[r2SCAN+D3(BJ)] GaInO3 [R3c]: electron effective mass m* = 0.21 m_0